Computed values

* GaAl6N7 (#160): MACE-MPA-0 (machine-learned potential) C44 98.37 GPa, Poisson's ratio (Hill) 0.259, Vickers hardness H_V from an empirical formula 17.08 GPa
* In3GaTeSe3 (#156): SevenNet-l3i5+D3(BJ) (machine-learned potential) C44 5.94 GPa, Poisson's ratio (Hill) 0.320
* YLuSc2O6 (#146): PBEsol C44 76.06 GPa, Poisson's ratio (Hill) 0.308, polycrystalline P-wave velocity 6.728 km s⁻¹, transverse elastic wave velocity in the polycrystal 3.546 km s⁻¹, θ_D from the mean sound velocity 506.0 K
* ferroelectric LiTaO3: PBE C44 87.55 GPa, Poisson's ratio (Hill) 0.218, polycrystalline P-wave velocity 5.726 km s⁻¹, transverse elastic wave velocity in the polycrystal 3.438 km s⁻¹, θ_D from the mean sound velocity 511.9 K; vs experiment: C44 96 GPa, Poisson's ratio 0.207 (trigonal, 298 K, Hill average of single-crystal elastic constants), longitudinal speed of sound 6.19 km/s (acoustic velocity for backward Brillouin scattering), transverse speed of sound 3.6 km/s, Debye temperature 452 K (diffraction, tantalum-rich crystal, X-ray Debye-Waller factor)